According to LDA, In3AlGa2N6 (P31m) (remark: doubtful) has a static dielectric constant κ of 11.9.

According to SevenNet-0 (machine-learned potential), orthorhombic WMoGeSi₃ (#38) has a compression modulus of 196 GPa.

According to LDA, a (112̄0)-oriented hexagonal Co₃Si₂ surface (#187) (5.6 Å slab) (remark: doubtful: it includes the strain energy of another functional's geometry) has an E_surf of 2.30 J m⁻².

At the PBE level, the (111) surface of VIr3 (Pm-3m) (4.4 Å film) (remark: doubtful: it includes the strain energy of another functional's geometry) shows an E_surf of 2.69 J m⁻².

According to revPBE+D3(BJ), Sb_Te⁰ in rhombohedral LiSbTe₂ (#166) (-1% biaxial epitaxial strain on (0001) (ordered-phase indexing), 28-atom simulation cell, elemental phases as reference) (remark: doubtful: it includes the strain energy of another functional's geometry) has a formation enthalpy of 0.96 eV.

At the PBEsol level, monoclinic Y₂Sc₅N₇ (#12) shows a unit-cell edge length a of 10.74 Å, a unit-cell parameter b of 3.239 Å, a lattice parameter c of 9.726 Å, a density of 4.936 g/cm^3, a mean nearest-neighbor separation of 2.232 Å and a lattice angle β of the conventional cell of 95.73 deg.

At the LDA level, a 2D form of monoclinic Hf₃ZrSe₇Te (#8) (2L) (remark: doubtful) shows a WF of 5.38 eV.

According to LDA, monoclinic GeSn₃ (#10) has a near-Fermi-level density of states (DOS, window half-width ≈ 0.4 eV) of 0.128 states/eV per atom.